amorphous InGaZnO₄ with a low mass density of 5.53 g cm⁻³, In atom (bonded to 6 O at 2.08 to 2.43 Å), pristine, quenched model 3; LAK on r²SCAN geometries (remark: such values missed their lab check, which had only other elements; a learned potential made the glass); ¹¹⁵In C_Q: 281 MHz